First-principles data

At the HSE06 level, the beryllium tungsten nitride Be3WN4 (space group #215) shows a formation energy per atom of -0.82 eV per atom.

At the r2SCAN level, the hafnium indium phosphide Hf2InP (space group #194) shows a formation energy per atom of -0.86 eV per atom.

According to r2SCAN, Ag1 K1 O14 Si4 Ta2 (space group #35) has a formation energy per atom of -2.82 eV per atom.

According to HSE06, the Ru-Ir compound RuIr2 (space group #62) has a formation energy per atom of 0.01 eV per atom.

At the r²SCAN+rVV10 level, the magnesium indium aluminum telluride MgInAlTe4 (space group #82) shows a formation energy per atom of -0.65 eV per atom.

According to r2SCAN, Sn2GeSi (space group P63mc) has a formation energy per atom of 0.09 eV per atom.

At the r²SCAN+rVV10 level, Bi1 S1 Te2 (space group #63) shows a formation energy per atom of -0.10 eV per atom.

According to r2SCAN, LaAlN2 (space group P3121) has a formation energy per atom of -1.59 eV per atom.

At the r2SCAN level, the strontium hafnium oxide Sr4HfO6 (space group #167) shows a formation energy per atom of -3.22 eV per atom.

According to r²SCAN+rVV10, the mercury bromide HgBr2 (space group #164) has a formation energy per atom of -0.52 eV per atom. Experiment gives HgBr2 (Cmc21) a formation enthalpy of -170.7 kJ/mol (298 K).

According to r2SCAN, the cobalt chromium oxide CoCrO3 (space group #161) has a formation energy per atom of -1.85 eV per atom.

At the r²SCAN+rVV10 level, Ga2 P1 Se1 (space group #164) shows a formation energy per atom of -0.56 eV per atom.